Simulation summary

At the rev-vdW-DF2//r²SCAN+rVV10 level, the etch step (*O)2SiF2 + HF(g) + HF(g) → (*O)SiF3 + *OH + HF(g) (HF breaking the Si-O back bond, with a second HF as the proton's relay; once the site has reacted with 1 HF) on amorphous SiO2 with 1.4 × 10¹⁴ free OH groups/cm² (site: Si, initial bonds: F 1.58 Å, F 1.58 Å, O 1.59 Å, O 1.60 Å, bond broken: 1.60 Å, cell area: 1.45 nm²) (remark: r2SCAN+rVV10 missed its lab check on barriers; one patch of a glass that a learned potential made; one site of one small amorphous model; the surface is metastable, as it has a lower form) shows a transition-state energy (relative to the separated reactants) of -0.26 eV and a reverse barrier (from the adsorbed products) of 0.54 eV. According to LDA, wurtzite Al0.67Sc0.33N doped with 8.33% Y on the cation sites ((0001) film, -2% biaxial strain, Al28Sc16Y4N48 SQS cell, homogeneous polarization switching via the h-BN-like structure) (remark: the same calculation in r2SCAN+rVV10 missed its lab check; real films switch at far lower fields) has an intrinsic coercive field from the path's steepest slope (forward) of 56.1 MV/cm and an intrinsic coercive field from the path's steepest slope (backward) of 52.5 MV/cm.